Compound  Space group  Case  Functional  Remark  Result
trigonal DyMn2O6  No. 162  -  PBEsol+SOC  -  largest spin moment on one atom 4.847 μB; largest orbital moment on one atom, in size 2.129 μB
orthorhombic Mg2NiO3  No. 71  -  OFR2  -  largest spin moment on one atom 1.510 μB
cubic Ba2HoSbO6  No. 225  (001)-plane biaxial strain: -4.5%  HSE06 hybrid DFT  not the ground state  largest spin moment on one atom 3.924 μB
hexagonal SrNiP  No. 187  same cell size and shape as SrPtP  HSE06 hybrid DFT  doubtful  largest spin moment on one atom 0.152 μB
cubic Mn2CoAl  No. 216  (110)-plane biaxial strain: -1.5%  HSE06 hybrid DFT  doubtful: the run may have ended in a false, metastable or unconverged electronic or spin state  largest spin moment on one atom 3.742 μB
CoNi7  Fm-3m  -  GGA-PBEsol  -  largest spin moment on one atom 1.692 μB; Poisson's ratio (Hill average) 0.291; longitudinal speed of sound in a polycrystal 6.426 km/s; transverse speed of sound in a polycrystal 3.490 km/s; elastic Debye temperature 531.4 K
YMoO4  C2/c  -  HSE06 hybrid DFT  -  largest spin moment on one atom 0.554 μB
tetragonal NaCoO2 (sodium cobalt oxide)  No. 129  -  HISS  not the ground state  largest spin moment on one atom 2.998 μB